First-principles data

| crystal | space group | theory | Frohlich mass (hole) [mₑ] | electron effective mass in the Fröhlich model [mₑ] |
|---|---|---|---|---|
| ordered Mg$_{0.75}$Cd$_{0.25}$Te | P-4m2, #115 | r2SCAN | 0.87 | 0.19 |
| Mg$_6$TiO$_8$ | Fm-3m, #225 | r2SCAN | 5.6 | 4.5 |
| strontium dialuminate | C2/c, #15 | r2SCAN | 4.4 | 0.44 |
| Mg(HSeO3)2 | P21/c | r2SCAN | 8.1 | 1.9 |
| tin(IV) selenite | P2$_1$/c, #14 | r2SCAN | 4.5 | 1.0 |
| orthorhombic germanium selenide | - | r2SCAN | 1.3 | 0.44 |
| MgCdTeSe | R3m, #160 | r2SCAN | 0.66 | 0.16 |
| MgSnSb2 | I-42d | r2SCAN | 0.25 | 0.076 |
| Ag2CdSnSe2S2 | C2 | r2SCAN | 0.63 | 0.088 |
| wurtzite-derived Mg$_2$PN$_3$ | - | r2SCAN | 1.5 | 0.40 |
| rock-salt ScN | Fm-3m | r2SCAN | 0.41 | 0.29 |
| Ag$_2$In$_2$TeSe$_3$ | C2, #5 | r2SCAN | 0.32 | 0.063 |
| orthorhombic zinc germanium nitride | Pna2$_1$, #33 | r2SCAN | 1.6 | 0.20 |
| ordered GeSe$_{0.25}$S$_{0.75}$ | P-1, #2 | r2SCAN | 1.2 | 0.47 |
| ordered ZnSe$_{0.5}$S$_{0.5}$ | P3m1, #156 | r2SCAN | 0.74 | 0.17 |
| Mg3CdSe4 | P-43m | r2SCAN | 1.3 | 0.20 |
| ZnGeAsP | I212121 | r2SCAN | 0.39 | 0.24 |
| pyrochlore Sc2Si2O7 | Fd-3m | r2SCAN | 2.4 | 5.2 |
| 2H-YCuO$_2$ | P6$_3$/mmc, #194 | r2SCAN | 4.8 | 0.85 |
| CdZn$_4$Se$_4$S | Imm2, #44 | r2SCAN | 0.66 | 0.13 |
| LiAlP$_2$S$_6$ | C2/c, #15 | r2SCAN | 2.0 | 1.3 |
| Ba4Zr3TiO12 | I4mm | r2SCAN | 2.1 | 0.91 |
| beryllium diphosphide | C2/c, #15 | r2SCAN | 0.45 | 0.50 |
| Cu2O | Pn-3m | r2SCAN | 1.1 | 0.93 |